r2SCAN gives AuCu3-type UTl3 a theoretical band gap including spin-orbit coupling of 0.00 eV. As measured, it has a band gap of 0 eV (AuCu3 type, metallic, no gap).
HSE06 gives LaAuSnS (space group R-3m, rhombohedral) a theoretical band gap including spin-orbit coupling of 0.00 eV.
r2SCAN predicts that CaAu6In2 (space group C2/m, monoclinic) has a theoretical band gap including spin-orbit coupling of 0.00 eV.
r2SCAN gives BaSrLa2Ir (space group P4/mmm, tetragonal) a theoretical band gap including spin-orbit coupling of 0.00 eV.
r2SCAN predicts that Mg2Ag8Sb (space group C2/m, monoclinic) has a theoretical band gap including spin-orbit coupling of 0.00 eV.
r2SCAN predicts that Sc3Zr3MnBi2 (space group P-62m, hexagonal) has a theoretical band gap including spin-orbit coupling of 0.00 eV.
r2SCAN predicts that AuTiS2 (space group R-3m, rhombohedral) has a theoretical band gap including spin-orbit coupling of 0.00 eV.
r2SCAN gives La2RhIr3Ga4 (space group P-4m2) a theoretical band gap including spin-orbit coupling of 0.00 eV.